DFT results

r2SCAN+U run on MoCeLi2O4 (space group I-4m2) finished: density ρ = 5.25 g/cm³
DFT (r2SCAN) run on RhSr3KO6 (space group R-3c) finished: elastic modulus c11 = 152 GPa, elastic modulus c12 = 65.6 GPa, elastic modulus c13 = 47.5 GPa, elastic modulus c33 = 150 GPa, elastic modulus c44 = 47.8 GPa, elastic modulus c14 = -3.1 GPa
r2SCAN+rVV10 run on PdCa2Sb (space group P21/m) finished: net spin moment = 0.09 μB per atom
DFT (r2SCAN) run on IrNi3Y4 (space group Pmm2) finished: DOS at E_F = 0.70 per eV per atom
r2SCAN+rVV10 shifted to the HSE06 gap run on RbCaBr3 (space group Pnma) finished: long-wavelength refractive index = 1.72, high-frequency dielectric constant = 2.97, n(589 nm) = 1.75, birefringence Δn at long wavelengths = 0.004, birefringence Δn at 589 nm = 0.004, Abbe value = 35
DFT (r2SCAN) run on Fe5Ag3Sr6O10Se4 (space group C222) finished: ⟨q_Bader⟩(Ag) = 0.21 e, ⟨q_Bader⟩(Sr) = 1.58 e, ⟨q_Bader⟩(Fe) = 1.51 e, ⟨q_Bader⟩(O) = -1.34 e, ⟨q_Bader⟩(Se) = -1.05 e
r2SCAN shifted to the HSE06 gap run on YZnF5 (space group C2/c) finished: long-wavelength refractive index = 1.45, high-frequency dielectric constant = 2.11, n(589 nm) = 1.46, birefringence Δn at long wavelengths = 0.016, birefringence Δn at 589 nm = 0.017, Abbe value = 96
hybrid DFT (HSE06) run on WCl4 (space group P-1) finished: magnitude of the largest W magnetic moment within atomic spheres = 1.15 μB